hybrid DFT (HSE06) gives h-BN (monolayer, free-standing), defect: Mn_B a lowest-energy charge state for a mid-gap Fermi level of 0.00 e, a stable charge state, max. of 1 e and a lowest accessible stable charge state q of -1 e.